DFT results

According to r2SCAN+rVV10, BeFH (C2/m) has a volume of 10.1 Å³ per atom.
According to r2SCAN+U, Ba₆Mo₂O₁₈Tc₃ (R-3m) has a volume of 13.6 Å³ per atom.
According to r2SCAN+U, Cu₂MnO₄ (Imma) has a volume of 10.1 Å³ per atom.
At the r2SCAN+rVV10 level, Br₅MnRb₂ (P4/mmm) shows a volume of 34.4 Å³ per atom.
According to r2SCAN+U, Ac₂AlO₆Ti (C2/m) has a volume of 12.3 Å³ per atom.
At the r2SCAN level, Li2ZrCl6 (P-31m) shows a volume of 21.8 Å³ per atom.
At the HSE06 level, As₂HfO₇ (R-3) shows a volume of 17.4 Å³ per atom.
According to r2SCAN, Li2Mn5Ga5 (P-3m1) has a volume of 14.4 Å³ per atom.
According to r2SCAN, Hg₅Na₆O₈ (C2/m) has a volume of 16.0 Å³ per atom.
At the r2SCAN level, GaGeLa (P-3m1) shows a volume of 23.7 Å³ per atom.
At the r2SCAN level, AlLuPt₂ (P6₃/mmc) shows a volume of 17.9 Å³ per atom.
At the r2SCAN+U level, AlMo₂O₆V (R-3) shows a volume of 10.6 Å³ per atom.